A surface Ru atom (bonded to O and 9 Ru, and to C and S of the adsorbate; 1.1 Å below the adsorbate-free surface's top heavy atom) beside intact adsorbed COS on 0.25 ML O(hcp)/Ru(0001)-(2×2) (coverage 0.99 per nm²) was studied in RPBE ΔSCF on r2SCAN+rVV10 geometries (remark: its lab check passed, but had no case like this; partly dissociated, with a bond stretched by over 18%; at best metastable, as a reacted form is lower), where its binding energy of the Ru 3d5/2 photoemission line (zero at the Fermi level, calibrated using one measured line) equals 280.20 eV and its Ru 3d5/2 binding energy shift relative to the substrate peak equals 0.20 eV. CaAgBi (P63/mmc) (r2SCAN structure) was studied in DFT (r2SCAN) (remark: without dispersion, so weakly bound layers or chains may lie too far apart; its Fermi surface is small, so slight doping could change this greatly), where its Fermi velocity averaged over the Fermi surface equals 4.02 ×10⁵ m/s. Within PBE0-D3(BJ)//ωB97X-D3(BJ), dissociative ionization of gaseous W(CO)2(NH3) by electron impact to give W(CO)2 + NH3⁺ + 2 e⁻ (remark: not checked against measurements) is found to have a minimum energy thermochemically required for the reaction at 0 K of 11.51 eV. An O atom (bonded to 1 Ga and 3 Zn; 2.29 Å from the defect) at interstitial H (charge -1; as a hydroxyl; nearest metals Zn at 2.4 Å, Ga at 2.5 Å, Zn at 2.5 Å, Zn at 2.5 Å and Ga at 3.0 Å) in amorphous ternary oxide containing gallium and zinc in a mole ratio of 1 to 2 was studied in LAK on r2SCAN geometries (remark: such values missed their lab check; a learned potential made the glass; metals trap two of the electrons, and in HSE06 such forms are almost never as stable as charge +1; the sign means little, as η is near 1), where its ¹⁷O quadrupolar coupling constant C_Q equals 2.61 MHz.